[DFT-LDA] Y-Sc-Pd compound YSc2Pd3 (P4/mmm): density of states N(E) averaged over approximately E_F ± 0.2 eV = 0.693 states/eV per atom
[DFT (r2SCAN)] lanthanum ruthenium gallium silicide La2Ru2GaSi (P4mm), same cell size and shape as La2Ru2SnSi: density of states N(E) averaged over approximately E_F ± 0.2 eV = 0.823 states/eV per atom
[TM] UIrGa5 (P4/mmm), +1.5% uniaxial strain along [100], other dimensions held: density of states N(E) averaged over approximately E_F ± 0.2 eV = 0.516 states/eV per atom
[DFT (r2SCAN)] cobalt scandium oxide Co2ScO6 (P-31m): density of states N(E) averaged over approximately E_F ± 0.2 eV = 0.494 states/eV per atom, spin polarization ratio near the Fermi energy = -100 %, largest atomic spin magnetic moment = 0.791 μB
[DFT (r2SCAN)] CoRu2 (Cmcm), on the lattice of CoNi2: density of states N(E) averaged over approximately E_F ± 0.2 eV = 0.930 states/eV per atom, polycrystalline shear modulus in the Voigt-Reuss-Hill approximation = 286.4 GPa, E_Hill = 745.7 GPa, ν_H = 0.302, longitudinal sound velocity v_l (polycrystalline) = 8.601 km/s, isotropic aggregate V_S = 4.582 km/s
[MS-B86bl] Nb3MoC2N2 (P3m1): density of states N(E) averaged over approximately E_F ± 0.2 eV = 0.290 states/eV per atom
[DFT (r2SCAN)] TiNb2Mn3 (P4/mmm), +3.6% uniaxial strain along [001], other dimensions held (remark: doubtful): density of states N(E) averaged over approximately E_F ± 0.2 eV = 0.522 states/eV per atom, spin polarization ratio near the Fermi energy = -46.21 %, largest atomic spin magnetic moment = 0.945 μB, strain energy = 19.32 meV per atom, uniaxial stress (+ tensile, − compressive) = 11.61 GPa
[HSE12] Pd-Cu-Sn compound PdCuSn6 (R-3), same cell size and shape as PdAuSn6 (remark: doubtful): density of states N(E) averaged over approximately E_F ± 0.2 eV = 0.361 states/eV per atom
[WC] Ag-Pt-Cu-Al compound AgPtCuAl5 (P4mm), -0.75% [001] uniaxial strain: density of states N(E) averaged over approximately E_F ± 0.2 eV = 0.296 states/eV per atom
[N12] titanium diselenide (P63mc): density of states N(E) averaged over approximately E_F ± 0.2 eV = 0.353 states/eV per atom
[r2SCAN+SOC] Rh2GeAs (Pmc21): density of states N(E) averaged over approximately E_F ± 0.2 eV = 0.173 states/eV per atom
[DFT (r2SCAN)] Cu-In compound CuIn5 (P4/mmm), ε_biax = -3% in the (100) plane: density of states N(E) averaged over approximately E_F ± 0.2 eV = 0.420 states/eV per atom, strain energy = 6.563 meV per atom, direction-averaged in-plane stress σ_ip (positive for tension) = -1.742 GPa
[SOGGA] Mn3CoSn4 (P4/mmm): density of states N(E) averaged over approximately E_F ± 0.2 eV = 0.735 states/eV per atom, spin polarization ratio near the Fermi energy = -26.96 %, largest atomic spin magnetic moment = 2.974 μB, magnetocrystalline anisotropy energy (positive for an easy axis) = -0.029 meV per atom, magnetocrystalline anisotropy energy per unit volume (positive values favor an easy axis) = -0.284 MJ/m³, m_L (most magnetic element) = 0.040 μB
[rMS-RPBEl] rhenium hafnium selenide ReHfSe4 (Cmmm): density of states N(E) averaged over approximately E_F ± 0.2 eV = 0.608 states/eV per atom, spin polarization ratio near the Fermi energy = -19.45 %, largest atomic spin magnetic moment = 0.964 μB
[DFT (r2SCAN)] BaLa3Te4 (Cmmm): density of states N(E) averaged over approximately E_F ± 0.2 eV = 0.601 states/eV per atom
[HISS] W4AuGeC2 (P-6m2): density of states N(E) averaged over approximately E_F ± 0.2 eV = 0.393 states/eV per atom
[rMS-RPBEl] erbium copper oxide Er2CuO4 (I4/mmm): density of states N(E) averaged over approximately E_F ± 0.2 eV = 0.113 states/eV per atom, spin polarization ratio near the Fermi energy = -8.48 %, largest atomic spin magnetic moment = 2.848 μB
[SCAN+rVV10] InAlPBi (P3m1): density of states N(E) averaged over approximately E_F ± 0.2 eV = 0.221 states/eV per atom, average v_F = 3.607 10⁵ m/s
[DFT (PBEsol)] Sc2SiSe (R-3m): density of states N(E) averaged over approximately E_F ± 0.2 eV = 0.282 states/eV per atom, average v_F = 4.766 10⁵ m/s
[DFT (r2SCAN)] Al4NPSb2 (R3m), on the lattice of Ga4NPSb2: density of states N(E) averaged over approximately E_F ± 0.2 eV = 0.092 states/eV per atom
[MS1] WTi2SiC4 (P3m1): density of states N(E) averaged over approximately E_F ± 0.2 eV = 0.316 states/eV per atom
[AM05] Ta3Pd2 (I4/mmm): density of states N(E) averaged over approximately E_F ± 0.2 eV = 0.680 states/eV per atom
[DFT (PBEsol)] Si5GeC4 (Imm2), +2% axial strain along [100] at fixed cross-section: density of states N(E) averaged over approximately E_F ± 0.2 eV = 0.096 states/eV per atom, strain energy = 3.224 meV per atom, uniaxial stress (+ tensile, − compressive) = 3.639 GPa
[DFT (r2SCAN)] Pd3FePt4 (P4/mmm), on the lattice of Mn3FePt4: density of states N(E) averaged over approximately E_F ± 0.2 eV = 1.123 states/eV per atom, spin polarization ratio near the Fermi energy = -10.58 %, largest atomic spin magnetic moment = 3.421 μB